Simulation summary

[LDA] orthorhombic CuTe, 2D slab, 2-layer stack: average DOS within approximately ±0.2 eV of the Fermi level = 0.372 states/eV per atom
[revPBE] Mg₃Lu, film with its surfaces parallel to the (111) planes, thickness of about 10 Å, with substitution of the outermost Lu by Y: average DOS within approximately ±0.2 eV of the Fermi level = 0.747 states/eV per atom
[PBE] TiMoSi2 (Pmn21), (100) surface, 5.9 Å film: average DOS within approximately ±0.2 eV of the Fermi level = 0.762 states/eV per atom
[LDA] MnS (Fm-3m), (110) surface, 10.1 Å film: average DOS within approximately ±0.2 eV of the Fermi level = 0.848 states/eV per atom, spin polarization near EF = -29.26 %, maximum atom-resolved spin moment = 3.053 μ_B
[PBE] CuInTe₂(010) slab (C2/m), slab thickness = 6.2 Å: average DOS within approximately ±0.2 eV of the Fermi level = 0.803 states/eV per atom
[LDA] hcp Rh (P63/mmc): average DOS within approximately ±0.2 eV of the Fermi level = 1.707 states/eV per atom, average electron speed at the Fermi level = 3.955 10⁵ m/s
[PBE] Li2Ag5 (C2/m): average DOS within approximately ±0.2 eV of the Fermi level = 0.292 states/eV per atom
[PBE+D3] β-LiPb (Pm-3m), (110) surface, 9.9 Å film: average DOS within approximately ±0.2 eV of the Fermi level = 0.466 states/eV per atom
[LDA] TaVRu₂(110) slab (P4/mmm), slab thickness = 10.3 Å: average DOS within approximately ±0.2 eV of the Fermi level = 1.059 states/eV per atom
[r2SCAN] NiAsSe(001) slab (P2₁3), slab thickness = 11.8 Å: average DOS within approximately ±0.2 eV of the Fermi level = 0.469 states/eV per atom
[PBEsol] cubic ZrN(001) slab, slab thickness = 13.8 Å: average DOS within approximately ±0.2 eV of the Fermi level = 0.285 states/eV per atom
[PBE] Pd₅Ni(101̄0) slab (P3̄m1), slab thickness = 4.8 Å: average DOS within approximately ±0.2 eV of the Fermi level = 1.803 states/eV per atom, spin polarization near EF = -29.49 %, maximum atom-resolved spin moment = 0.959 μ_B
[PBEsol] Na₂FeCdAs₂(001) slab (P4̄m2), slab thickness = 14.4 Å: average DOS within approximately ±0.2 eV of the Fermi level = 0.729 states/eV per atom, spin polarization near EF = -70.07 %, maximum atom-resolved spin moment = 2.954 μ_B
[PBE] MnNi₂Ge₂(001) slab (Cmcm), slab thickness = 14.4 Å (remark: doubtful): average DOS within approximately ±0.2 eV of the Fermi level = 1.450 states/eV per atom
[LDA] HfTiSi₄ (F222): average DOS within approximately ±0.2 eV of the Fermi level = 0.350 states/eV per atom
[PBE] Cu₂As(100) slab (P4/nmm), slab thickness = 9.4 Å: average DOS within approximately ±0.2 eV of the Fermi level = 0.304 states/eV per atom
[PBEsol] β1-NiZn: average DOS within approximately ±0.2 eV of the Fermi level = 0.297 states/eV per atom, average electron speed at the Fermi level = 7.238 10⁵ m/s
[PBEsol] NaTl-type LiAl(110) slab, slab thickness = 6.7 Å: average DOS within approximately ±0.2 eV of the Fermi level = 0.261 states/eV per atom
[RPBE] HfSnSe4 (P2/m), sheet, 2 layers: average DOS within approximately ±0.2 eV of the Fermi level = 0.207 states/eV per atom
[LDA] Mn(311) slab (Fm3̄m), slab thickness = 13.6 Å (remark: doubtful): average DOS within approximately ±0.2 eV of the Fermi level = 1.484 states/eV per atom
[PBEsol] RhTe₂(100) slab (Pnnm), slab thickness = 5.4 Å: average DOS within approximately ±0.2 eV of the Fermi level = 0.781 states/eV per atom
[LDA] Li₂Ga(010) slab (Cmcm), slab thickness = 18.7 Å: average DOS within approximately ±0.2 eV of the Fermi level = 0.352 states/eV per atom
[PBEsol] Heusler MnCo2Sb (Fm-3m) (remark: doubtful): average DOS within approximately ±0.2 eV of the Fermi level = 0.527 states/eV per atom, spin polarization near EF = -15.09 %
[PBEsol] Co₂B, film with its surfaces parallel to the (101) planes, thickness of about 8 Å, with substitution of the outermost B by P: average DOS within approximately ±0.2 eV of the Fermi level = 1.018 states/eV per atom, spin polarization near EF = -42.57 %, maximum atom-resolved spin moment = 1.096 μ_B
[r2SCAN] Fe₅Ni₂(100) slab (C2/m), slab thickness = 4.1 Å: average DOS within approximately ±0.2 eV of the Fermi level = 0.880 states/eV per atom, spin polarization near EF = -68.85 %, maximum atom-resolved spin moment = 2.984 μ_B
[LDA] B2 CoFe (Pm-3m), (110) surface, 7.9 Å film: average DOS within approximately ±0.2 eV of the Fermi level = 0.749 states/eV per atom, spin polarization near EF = -52.47 %, maximum atom-resolved spin moment = 2.808 μ_B
[PBE] Sc₅N₄P(001) slab (I4/m), slab thickness = 9.5 Å (remark: doubtful): average DOS within approximately ±0.2 eV of the Fermi level = 0.022 states/eV per atom
[r2SCAN] Os(112̄0) slab (P6₃/mmc), slab thickness = 12.4 Å (remark: doubtful): average DOS within approximately ±0.2 eV of the Fermi level = 0.974 states/eV per atom
[r2SCAN] W₆Cr₇(101̄1) slab (R3̄m), slab thickness = 12.4 Å (remark: doubtful): average DOS within approximately ±0.2 eV of the Fermi level = 0.956 states/eV per atom
[PBE+D3] CuSnO₂ (P4mm), 2D slab, 3-layer stack (remark: doubtful): average DOS within approximately ±0.2 eV of the Fermi level = 0.351 states/eV per atom
[r2SCAN+SOC] Ti₂AgCu(110) slab (P4mm), slab thickness = 8.9 Å: average DOS within approximately ±0.2 eV of the Fermi level = 0.777 states/eV per atom
[PBE] CaGaN(100) slab (P4/nmm), slab thickness = 8.8 Å: average DOS within approximately ±0.2 eV of the Fermi level = 0.202 states/eV per atom